Compound	Symmetry	Method	Result
NaTaN2	R-3m	r2SCAN	magnetic moment per atom 0.00 μB per atom
cubic KCu3Te3	Pm-3n	r2SCAN	ρ_calc 5.34 g/cm³; decomposition energy ΔEd (compound minus competing phases) 35 meV per atom; energy of cohesion 3.11 eV/atom; electronic density of states at the Fermi level N(EF) 0.58 per eV per atom